{"compound": "BaZn2O3", "space_group": "Cmc21", "method": "the study of doping limits (r2SCAN, against HSE06's band edges)", "EF − EV at the p-type doping limit [eV]": 0.43, "n-type Fermi-level pinning position below the conduction band edge [eV]": 0.27}